formula & space group & theory & mixing energy relative to CdS and CdSe in the F-43m structure [meV atom⁻¹] \\
\hline
ordered CdSe0.5S0.5 & P-4m2, No. 115 & r2SCAN & 5.623 \\